Simulation summary

HfPtS$_4$ [P2/m] by PET-OMAD-S+D3(BJ) (machine-learned potential) (remark: without LO-TO splitting) => top zone-centre optical mode 354 1/cm
HfSnS$_2$Se$_2$ [P3m1], -2.25% uniaxial strain along [11-20] by SevenNet-l3i5+D3(BJ) (machine-learned potential) (remark: without LO-TO splitting) => top zone-centre optical mode 320 1/cm
SnSe$_2$, 2D sheet by DFT-r2SCAN (remark: without LO-TO splitting) => top zone-centre optical mode 261 1/cm
Mn$_3$FeCo$_{12}$ [P4/mmm] by MEAM (force field) (remark: without LO-TO splitting) => top zone-centre optical mode 275 1/cm
WMo3 [Cmmm], -1.5% uniaxial strain along [010] by PET-OMAD-S (machine-learned potential) (remark: without LO-TO splitting) => top zone-centre optical mode 253 1/cm
GaAl2AsSb2 [Imm2], at 3 GPa by DFT-PBEsol (remark: without LO-TO splitting) => top zone-centre optical mode 369 1/cm
Ce$_2$Pt$_2$CdPb [Cm] by MACE-MPA-0 (machine-learned potential) (remark: without LO-TO splitting) => top zone-centre optical mode 128 1/cm
CoNiAl$_2$ [P4/mmm], at 8 GPa by DFT-r2SCAN (remark: without LO-TO splitting) => top zone-centre optical mode 421 1/cm